Ge₄Se₃S (P1̄, #2), Cl_S, atomically ordered alloy, growth limit most favourable to defect formation, chlorine and sulfur chemical potentials of -1.44 and -0.6 eV, respectively, measured from the elements
functional: r2SCAN+rVV10 with HSE06 band edges + a hydrogenic model with r2SCAN's band mass
remark: not checked against measurements
formation energy with Fermi level at valence band top (charge 0): 1.56 eV

Cs–Hf pair (neutral atoms, isolated), lowest electronic state obtained, classical binary collision, repulsive part of the potential only, energy in the centre-of-mass frame
functional: scalar-relativistic r2SCAN
remark: not checked against measurements
momentum-transfer cross section (at 100 eV): 5.98 Å²
momentum-transfer cross section (at 300 eV): 3.77 Å²
momentum-transfer cross section (at 1000 eV): 2.12 Å²
momentum-transfer cross section (at 3000 eV): 1.19 Å²

Cs–Lu pair (neutral atoms, isolated), head-on impact, CM-frame energies, lowest electronic state obtained
functional: scalar-relativistic Hartree-Fock
remark: not checked against measurements
distance of closest approach (at 1000 eV): 0.746 Å
distance of closest approach (at 3000 eV): 0.550 Å

free-standing 2H-WS₂ monolayer containing Ta_W beside V_S
functional: r2SCAN+rVV10
remark: such values missed their lab check
transition level above valence band (+1/0): -0.27 eV
transition level below conduction band (+1/0): 2.25 eV
transition level relative to the vacuum level (+1/0): -6.23 eV
transition level above valence band (0/-1): 0.55 eV
transition level below conduction band (0/-1): 1.42 eV
transition level relative to the vacuum level (0/-1): -5.40 eV

the reaction SiCH3* → CH3* + Si* on Ir(111)
functional: optB88-vdW//rev-vdW-DF2
remark: the same calculation in rev-vdW-DF2 missed its lab check
activation barrier from the adsorbed reactant: 1.50 eV

Ca+W co-substituted ZrO₂ with the tetragonal P42/nmc structure (cation-site fractions: 6.25% Ca, 6.25% W), no applied stress, one SQS realization with cell contents Zr₂₈Ca₂W₂O₆₄
functional: r2SCAN+rVV10
remark: this method missed its lab check
mean static permittivity (at fixed strain): 44.7
lowest principal static permittivity (at fixed strain): 22.1
middle principal static permittivity (at fixed strain): 45.5
highest principal static permittivity (at fixed strain): 66.7

(C, O)-codoped wurtzite AlN (4.17% and 4.17% of anion sites, respectively), Al₄₈C₂N₄₄O₂ supercell, zero stress, monodomain
functional: r2SCAN
remark: the same calculation in r2SCAN+rVV10 missed its lab check
piezoelectric constant d33: 5.5 pm/V
piezoelectric constant d31: -2.2 pm/V
piezoelectric constant d15: -2.4 pm/V
piezoelectric constant d33,f of a clamped film (along c): 4.22 pm/V

clean monoclinic HfO₂(1̄11), ordered monolayer of the alcohol C18H38O (R-OH → RO* + H*, R = octadecyl, H* on a surface anion)
functional: BEEF-vdW on rev-vdW-DF2 geometries
remark: this kind of calculation missed its lab check; at one density or more, protons moved, so the layer isn't quite the equation's product
packing density with the lowest energy per molecule (out of 2.29 and 4.58): 2.29 molecules/nm²

amorphous Ga-Zn oxide (Ga:Zn = 1:1), O atom (bonded to 2 Ga and 1 Zn; 2.75 Å from the defect) at an O vacancy holding one H (charge +1; as H on metal; the missing O was bonded to 2 Ga and 2 Zn; nearest metals Ga at 1.8 Å, Zn at 2.0 Å, Ga at 2.5 Å, Zn at 2.7 Å and Zn at 2.9 Å)
functional: HSE06 on r2SCAN geometries
remark: such values missed their lab check; a learned potential made the glass
quadrupole coupling C_Q of ¹⁷O: -3.97 MHz

the reaction Ir(Me-amd)* → Ir* + Me-amd* on Al/Ir-terminated IrAl(110), Me-amd: N,N'-dimethylacetamidinate
functional: r2SCAN+rVV10//rev-vdW-DF2
remark: this method puts whole depositions too far uphill
reaction energy (each species adsorbed separately): 0.09 eV

amorphous SiO₂ with 4.1 OH/nm², HfI4 adsorbed on a full inhibitor layer of bis(dimethylamino)dimethylsilane (bound by SiMe2(NMe2)2 + H* → SiC4H12N* + C2H7N; 2.1 per nm²), less one molecule per cell,, 1.45 nm² surface unit cell
functional: HSE06-D3(BJ)//r2SCAN+rVV10
remark: not checked against measurements; one patch of a glass that a learned potential made; the reference layer relaxed to a lower form; the slab has a lower form
molecular adsorption energy (negative if bound): -1.12 eV

amorphous indium gallium zinc oxide with an atomic ratio of In:Ga:Zn = 1:3:2, In atom (bonded to 4 O and 2 H; to 5 O without the defect; 1.83 Å from the defect) at an O vacancy holding two H (charge 0; as two H on metals; the missing O was bonded to 2 In and 1 Ga; nearest metals In at 1.8 Å, Ga at 1.8 Å, In at 2.3 Å, Ga at 3.1 Å and Ga at 3.2 Å)
functional: r2SCAN
remark: not checked against measurements; a learned potential made the glass; with the core hole its sign may differ
initial-state In 1s binding-energy shift (relative to its element's mean in the defect-free film): 0.33 eV
initial-state In 1s binding-energy shift (relative to the same atom without the defect): 0.41 eV

Ru(101̄1): cyclo[C(CH₂CH)CH(O)CHCHCHCH]* → cyclo[C(CHCH)CH(O)CHCHCHCH]* + H*
functional: harmonic transition-state theory on r2SCAN+rVV10//rev-vdW-DF2
remark: the same calculation in rev-vdW-DF2 missed its lab check on barriers
log10 of the forward rate constant in s⁻¹ (200 °C): 10.8
log10 of the forward rate constant in s⁻¹ (300 °C): 11.2
log10 of the forward rate constant in s⁻¹ (400 °C): 11.5
log10 of the backward rate constant in s⁻¹ (300 °C, per site at unit coverages): 3.8

O vacancy in the vicinity of the a-Al₂O₃/a-HfO₂ interface, 5.0 Å into the amorphous Al2O3 from interface 1, total charge +1, reaction: H in the O vacancy → the vacancy + H on a nearby anion
functional: r2SCAN
remark: one path at one site in one model; the end is hardly a minimum; the products have a lower arrangement; only H's modes are counted, with one too many at the saddle; not checked against measurements
zero-point correction to the forward barrier (with hydrogen): 0.010 eV
zero-point correction to the forward barrier (with deuterium): 0.007 eV
zero-point correction to the reverse barrier (with hydrogen): -0.071 eV
zero-point correction to the reverse barrier (with deuterium): -0.050 eV
zero-point correction to the reaction energy (with hydrogen): 0.081 eV
zero-point correction to the reaction energy (with deuterium): 0.057 eV

the gas-phase protolysis RhF6 + HI → RhF5I + HF
functional: transition-state theory with Eckart tunneling on PBE0-D3(BJ)//ωB97X-D3(BJ)
remark: the same calculation in ωB97M-V missed its lab check on rates; in ωB97M-V at 300 °C it's limited by collisions, so only an upper bound; needs a change of spin, so may be far slower; overstated, as the saddle lies below the reactants; a path in another spin may be far faster
log10 of the rate constant in cm³ molecule⁻¹ s⁻¹ (100 °C, quartet path, high-pressure limit): -9.6
log10 of the rate constant in cm³ molecule⁻¹ s⁻¹ (200 °C, quartet path, high-pressure limit): -9.6
log10 of the rate constant in cm³ molecule⁻¹ s⁻¹ (300 °C, quartet path, high-pressure limit): -9.5
log10 of the rate constant in cm³ molecule⁻¹ s⁻¹ (400 °C, quartet path, high-pressure limit): -9.5

GaN, Ga_N, charge +1, spin 3/2, about C3v symmetry, nucleus: Ga with 4 N at 1.96 to 1.97 Å, 3.27 Å from the atom with the most spin
functional: DD-PBE0 on HSE06 geometries
remark: the isotropic part lacks core polarization
isotropic ⁶⁹Ga hyperfine coupling a: -10.8 MHz
axial ⁶⁹Ga hyperfine coupling b (A∥ = a + 2b): 0.16 MHz

the gas-phase dissociation PH2(OMe) → PH(OMe) + H
functional: B2GP-PLYP-D3(BJ)//ωB97X-D3(BJ)
remark: not checked against measurements
bond dissociation energy at 0 K: 3.20 eV

reaction MoHCp(CO)3* + H* → MoCp(CO)3* + H2* on Mo(110)
functional: optB88-vdW//rev-vdW-DF2
remark: this method puts whole depositions too far uphill
reaction energy (each species adsorbed separately): -0.08 eV

wurtzite BeO (P63mc), interstitial C, in the lowest form on its migration path
functional: PBEsol
remark: a rival form or path lies close; not checked against measurements
relaxation volume (charge -2, Fermi level at the valence band top): 19.3 Å³
relaxation volume (charge -2, Fermi level at the conduction band bottom): 3.9 Å³

N₂H₄ + Cl → NH₂NH + HCl reaction with all species adsorbed on Cu(111)
functional: rev-vdW-DF2
remark: this method missed its lab check; a lower minimum lies just before the saddle; the top lies below the separated reactants or products
activation barrier from the separately adsorbed reactants: 1.13 eV

AlN, Si_N, charge +1, spin 1, about Cs symmetry, nucleus: Si with 4 Al at 2.26 to 2.41 Å, part of the defect and with the most spin
functional: PBEsol on HSE06 geometries
net spin on the atom (in its Voronoi cell): 0.889 electrons

gas-phase reaction InHBr2 → InBr2 + H
functional: CCSD(T)//PBE0-D3(BJ)
remark: not checked against measurements
bond dissociation enthalpy at 298 K: 277.1 kJ/mol

otherwise clean Si(001)-(2×1) with the first atom dimerised to one Sb atom, reaction Cl* + H* → HCl(g) (recombinative desorption) at neighbouring atoms of two dimers in one row (Si-Cl and Si-H), surface cell area 2.36 nm²
functional: r2SCAN+rVV10
remark: the saddle may be that of another motion
zero-point correction to the activation barrier: -0.06 eV

HfZrO₄ (Cmmm, #65), Naᵢ
functional: r2SCAN
remark: this charge state isn't settled
Bader charge of the Na atom (defect charge -1): 0.82 e

the gas-phase reaction H2O + SiF(OSiH3)3 → HF + Si(OH)(OSiH3)3, second reactant: a molecular model of a fluoride; surface modeled: silica
functional: CCSD(T)//ωB97X-D3(BJ)
remark: not checked against measurements
activation enthalpy at 298 K (from separated reactants, singlet path): 112.4 kJ/mol

gaseous (tert-butyl)arsine (AsH2(tBu)), C atom (bonded to 3 H and C; one of 3 alike), molecule in vacuo
functional: r2SCAN ΔSCF on r2SCAN+rVV10 geometries
remark: its lab check passed, but lacked some of these elements
core-level C 1s binding energy (from the vacuum level, calibrated to one measured line): 290.50 eV
core-level C 1s binding-energy shift (relative to C bonded to 4 H in gaseous CH4): -0.34 eV
initial-state part of the C 1s shift (relative to C bonded to 4 H in gaseous CH4): 0.45 eV
final-state (screening) part of the C 1s shift (relative to C bonded to 4 H in gaseous CH4): -0.79 eV

amorphous InGaZnO4 of low density (5.53 g/cm³), O atom (bonded to 1 In, 2 Ga and 1 Zn at 1.88 to 2.23 Å), defect-free, quenched sample 2
functional: LAK on r2SCAN geometries
remark: such values missed their lab check; a learned potential made the glass
quadrupole coupling C_Q of ¹⁷O: 2.81 MHz

β-Si3N4 (P63/m), Ge on Si's site, charge -1, spin 1/2, about Cs symmetry, nucleus: Si with 4 N at 1.73 to 1.74 Å, 4.51 Å from the atom with the most spin
functional: DD-PBE0 on HSE06 geometries
remark: this charge is never the stable one; the isotropic part lacks core polarization
isotropic ²⁹Si hyperfine coupling a: -18.9 MHz
axial ²⁹Si hyperfine coupling b (A∥ = a + 2b): -0.91 MHz

gas-phase dissociation ZrCpMe3⁺ → ZrMe3⁺ + Cp
functional: ωB97M-V//ωB97X-D3(BJ)
remark: not checked against measurements
dissociation energy at 0 K: 2.57 eV

the product complex of the gas-phase ligand exchange NbBr5 + AlI3 → NbBr4I + AlBrI2, singlet
functional: ωB97X-D3(BJ)
Nb-Br distance (bond that the reaction breaks): 2.74 Å
Nb-Br Mayer bond order (bond that the reaction breaks): 0.61
Al-I distance (bond that the reaction breaks): 4.10 Å
Al-I Mayer bond order (bond that the reaction breaks): 0.00
Nb-I distance (bond that the reaction forms): 2.62 Å
Nb-I Mayer bond order (bond that the reaction forms): 1.41

gaseous IrOBr3⁻, doublet, anion of: tribromooxoiridium
functional: ωB97X-D3(BJ)
largest Br-Ir-O angle: 139 degrees

ScF3(100) at its fivefold site, reaction ScCl2* + F* + HCl(g) → ScCl3* + HF(g) at a top Sc atom (originally bonded to 5 F), 1.62 nm² cell
functional: HSE06-D3(BJ)//r2SCAN+rVV10
remark: not checked against measurements; a state may be metastable
reaction energy of the ligand's uptake: 0.33 eV